When Ga2CuAgTe3S (#8) (+3% biaxial strain in the (001) plane, other dimensions held) is calculated with DFT-HSE06, the calculated lowest direct bandgap is 0.388 eV.
We ran DFT-HSE06 on GaCuBaGe2 (#119) (remark: doubtful: it includes the strain energy of another functional's geometry) and found that its formation energy from the elements is -0.38 eV per atom.